compound & system & functional & remark & thermodynamic transition level ε(+1/-1) relative to the valence band maximum of amorphous InGaZn4O7 [eV] \\
\hline
In on Hf's site near the interface of amorphous HfO2 on amorphous InGaZn4O7 & 0.6 Å into the amorphous HfO2 from interface 2, at a site bonded to 7 O & TASK & one site in one model; involves a charge at which the stack's own anions bond to each other; not converged with the cell's size; the same calculation in HSE06 missed its lab check & 0.38 \\